Computed values

formula; system; functional; remark; lowest stable charge [e]
2H-AlN; tungsten interstitial; DD-RSH-CAM; "a lower state may be missing; a further charge may be stable; this method missed its lab check"; 0.00